Simulation summary

Calculations on Y3LuCo4 (Cm) with PBEsol yield a volume of 19 Å³ per atom.
Calculations on tetragonal Ti₃Mo₂Pt (P4/mmm, No. 123) (P = 2 GPa) with PET-OMat-S (machine-learned potential) yield a volume of 16 Å³ per atom.
Calculations on rhombohedral GaSb₃Se₄Te₂ (R3m, No. 160) with r2SCAN+rVV10 yield a volume of 27 Å³ per atom.
Calculations on monoclinic CsRbH₄N₂ (Pm, No. 6) (under biaxial strain of -1.5% in the (001) plane) with r2SCAN yield a volume of 16 Å³ per atom.